Computed values

Formula; Symmetry; Method; Result
C14 Laves phase DyRe2; -; DFT-r2SCAN; "R at λ = 450 nm 55 %; R at λ = 550 nm 60 %; R at λ = 633 nm 65 %; R at λ = 650 nm 66 %"
Ni9Sb2As; #123; DFT-r2SCAN; "As quadrupolar coupling constant CQ (absolute value) 8.49 MHz; highest pure quadrupole resonance frequency of arsenic 4.25 MHz"